Simulation summary

argutite (GeO2), tungsten substituting for germanium (W_Ge), charge +2; r2SCAN; on-site force constant of W along the softest direction: 28.2 eV/Å²; middle eigenvalue of the on-site force-constant matrix of W: 38.2 eV/Å²; largest eigenvalue of the on-site force-constant matrix of W: 51.4 eV/Å²